Calculated properties

Compound & Case & Method & Length of the C-H bond being cleaved [Å] & Mayer bond order of the scissile carbon–hydrogen bond & Length of the developing oxygen–hydrogen bond [Å] & Forming-bond O-H Mayer BO \\
\hline
transition state of the gas-phase abstraction Pt(acac)2 + O → Pt(CH3C(O)CHC(CH2)O)(acac) + OH & triplet path; acac: acetylacetonate & ωB97X-D3(BJ) & 1.27 & 0.58 & 1.25 & 0.46 \\